| Compound | Case | Theory | ΔQ in the one-dimensional configuration coordinate diagram (-2/-3) [amu^½ Å] | Maximum atomic displacement between charge states -2 and -3 [angstrom] |
|---|---|---|---|---|
| m-HfO2 | Ag substituting for Hf (Ag(Hf)), spin state with total moment 1 μB for defect charge -2 and 0 μB for defect charge -3 | r2SCAN | 4.43 | 0.38 |